Formula; Symmetry; System; Method; Result
double perovskite CaBa2TeO6(110) slab; -; 5.9 Å thick; HISS+SOC; conduction band minimum below the vacuum level 2.4 eV
AlNbC; P4/nmm, No. 129; -; vdW-DF3-opt2; DOS within ~0.4 eV of E_F 0.461 states/eV per atom